{"compound": "tetragonal BaLa2Mn4As4O2", "space_group": "I4/mmm, #139", "system": "temperature: 300", "method": "Boltzmann equation in r²SCAN", "remark": "without scattering by spins", "r2SCAN BTE lattice thermal conductivity at 300 K, averaged over x, y and z [W/m-K]": 5.88, "lowest directional κL at 300 K (r2SCAN) [W/m-K]": 2.62, "maximum-to-minimum directional phonon thermal conductivity ratio at 300 K from the r²SCAN functional": 2.9}
{"compound": "CsRbCdSiSe4", "space_group": "Pca21", "system": "temperature: 300", "method": "Boltzmann equation in r²SCAN+rVV10", "r2SCAN BTE lattice thermal conductivity at 300 K, averaged over x, y and z [W/m-K]": 0.33, "average frequency-normalised phonon broadening at 300 K from r2SCAN including dispersion interactions [%]": 6.0, "wave-like tunneling fraction of the lattice thermal conductivity at 300 K from r2SCAN with van der Waals corrections [%]": 60}
{"compound": "tetragonal MgBeTe2", "space_group": "I-42d, #122", "system": "temperature: 300", "method": "Boltzmann equation in r²SCAN+rVV10", "r2SCAN BTE lattice thermal conductivity at 300 K, averaged over x, y and z [W/m-K]": 15.39, "lattice thermal conductivity along the least conductive direction at 300 K (dispersion-corrected r2SCAN) [W/m-K]": 14.2, "r2SCAN Boltzmann-transport lattice thermal conductivity anisotropy (highest/lowest direction) at 300 K": 1.13, "average phonon broadening relative to mode frequency at 300 K from the BTE with the r2SCAN functional [%]": 0.48, "proportion of κL due to wave-like phonon tunnelling at 300 K (Boltzmann equation, r2SCAN) [%]": 0.73}
{"compound": "IrBO3", "space_group": "R-3c", "system": "temperature: 300", "method": "Boltzmann equation in r²SCAN", "r2SCAN BTE lattice thermal conductivity at 300 K, averaged over x, y and z [W/m-K]": 73.60, "lowest directional κL at 300 K (r2SCAN) [W/m-K]": 69.0, "r2SCAN Boltzmann-transport lattice thermal conductivity anisotropy (highest/lowest direction) at 300 K": 1.10, "average phonon broadening relative to mode frequency at 300 K from the BTE with the r2SCAN functional [%]": 0.54, "proportion of κL due to wave-like phonon tunnelling at 300 K (Boltzmann equation, r2SCAN) [%]": 0.48}
{"compound": "rhombohedral ScAsO3", "space_group": "R-3, #148", "system": "temperature: 300", "method": "Boltzmann equation in r²SCAN+rVV10", "r2SCAN BTE lattice thermal conductivity at 300 K, averaged over x, y and z [W/m-K]": 15.61, "average frequency-normalised phonon broadening at 300 K from r2SCAN including dispersion interactions [%]": 1.7, "proportion of κL due to wave-like phonon tunnelling at 300 K (Boltzmann equation, r2SCAN) [%]": 1.64}
{"compound": "cubic Y2O3", "space_group": "Ia-3, #206", "system": "temperature: 300, grain: 20", "method": "Boltzmann equation in r²SCAN", "r2SCAN BTE lattice thermal conductivity at 300 K, averaged over x, y and z [W/m-K]": 13.29, "minimum over directions of the lattice thermal conductivity κl at 300 K from r2SCAN Boltzmann transport [W/m-K]": 13.29, "r2SCAN Boltzmann-transport lattice thermal conductivity anisotropy (highest/lowest direction) at 300 K": 1.00, "average phonon broadening relative to mode frequency at 300 K from the BTE with the r2SCAN functional [%]": 1.26, "proportion of κL due to wave-like phonon tunnelling at 300 K (Boltzmann equation, r2SCAN) [%]": 6.66, "r²SCAN κl,avg at T = 300 K and grain size d = 20 nm [W/m-K]": 3.8, "lab value": "thermal conductivity 14 W/(m K) (293 K)"}
{"compound": "orthorhombic Mg2BeTeSe2", "space_group": "Imm2, #44", "system": "temperature: 300", "method": "Boltzmann equation in r²SCAN+rVV10", "r2SCAN BTE lattice thermal conductivity at 300 K, averaged over x, y and z [W/m-K]": 16.72, "lattice thermal conductivity along the least conductive direction at 300 K (dispersion-corrected r2SCAN) [W/m-K]": 14.6, "r2SCAN Boltzmann-transport lattice thermal conductivity anisotropy (highest/lowest direction) at 300 K": 1.40, "average phonon broadening relative to mode frequency at 300 K from the BTE with the r2SCAN functional [%]": 0.59, "proportion of κL due to wave-like phonon tunnelling at 300 K (Boltzmann equation, r2SCAN) [%]": 0.41}
{"compound": "hexagonal Mg2W3O8", "space_group": "P63mc, #186", "system": "temperature: 300", "method": "Boltzmann equation in r²SCAN", "r2SCAN BTE lattice thermal conductivity at 300 K, averaged over x, y and z [W/m-K]": 19.87, "lowest directional κL at 300 K (r2SCAN) [W/m-K]": 11.3, "r2SCAN Boltzmann-transport lattice thermal conductivity anisotropy (highest/lowest direction) at 300 K": 2.13, "average phonon broadening relative to mode frequency at 300 K from the BTE with the r2SCAN functional [%]": 0.71, "proportion of κL due to wave-like phonon tunnelling at 300 K (Boltzmann equation, r2SCAN) [%]": 1.24}